Computed values

* tetragonal Hf8Mo [I4/mmm, tetragonal]: DFT-PBEsol DOS within ~0.2 eV of EF 1.502 states/eV per atom
* tetragonal PtNiSi [P4/nmm, tetragonal]: AM05+SOC DOS within ~0.2 eV of EF 0.115 states/eV per atom
* L21 MnFe2Si, +2% isotropic strain within the (001) plane: DFT-r2SCAN DOS within ~0.2 eV of EF 0.876 states/eV per atom, mean Fermi velocity ⟨vF⟩ 3.171 10⁵ m/s, spin polarization near the Fermi level -33.43 %, maximum local spin moment 2.639 μB
* cubic CoIn2 [Fm-3m, cubic], with the lattice vectors of PdIn2: LDA+SOC DOS within ~0.2 eV of EF 0.911 states/eV per atom, maximum local spin moment 0.001 μB